DFT results

HfTi3N4 (C2/m, #12), W_Ti center (site 2 of 3), on 1 of 18 sublattice sites
functional: HSE12
DOS near E_F (about ±0.4 eV): 0.290 states/eV per atom

LaIrAl3 (I4mm)
functional: LDA+U+SOC
DOS near E_F (about ±0.4 eV): 0.605 states/eV per atom

TiMo3 (Fm-3m, #225)
functional: DFT-r2SCAN
DOS near E_F (about ±0.4 eV): 0.792 states/eV per atom

Co8Ga7Ni (Fd-3m, #227), two widely spaced dopants
functional: MS-B86bl
DOS near E_F (about ±0.4 eV): 0.530 states/eV per atom
spin polarisation near the Fermi level: 16.92 %
total magnetic moment per cell: 6.022 μ_B
maximum site-projected spin moment: 0.759 μ_B

NiAl2O4 (I41/amd), Se substituting for Ni, 1 in 4
functional: DFT-PBEsol
DOS near E_F (about ±0.4 eV): 0.284 states/eV per atom
spin polarisation near the Fermi level: -68.89 %
total magnetic moment per cell: 5.792 μ_B
maximum site-projected spin moment: 1.521 μ_B

Nb3Zn (Pm-3n), neutral Nb vacancy, 32-atom cell
functional: r2SCAN+SOC
DOS near E_F (about ±0.4 eV): 1.076 states/eV per atom

Zr6MnSi2 (P31m, #157), Mn_i⁰ center, supercell size: 27 atoms
functional: SCAN+rVV10
DOS near E_F (about ±0.4 eV): 0.848 states/eV per atom

Sr2Pt4Ga3As (C222, #21), V_Ga⁰ center (4-fold site), supercell size: 30 atoms
functional: DFT-PBEsol
DOS near E_F (about ±0.4 eV): 0.403 states/eV per atom

SrRhPdP2 (I-4m2)
functional: DFT-HSE06
DOS near E_F (about ±0.4 eV): 0.428 states/eV per atom

Ta2N (P-31m), Cd substituting for Ta, 1 in 18
functional: DFT-r2SCAN
DOS near E_F (about ±0.4 eV): 0.321 states/eV per atom

NbRu2Al (Fm-3m), Zn substituting for Ru, 1 in 16
functional: HSE12s
DOS near E_F (about ±0.4 eV): 0.073 states/eV per atom

W2Al5 (P4/mbm, #127)
functional: vdW-DF-cx
DOS near E_F (about ±0.4 eV): 0.438 states/eV per atom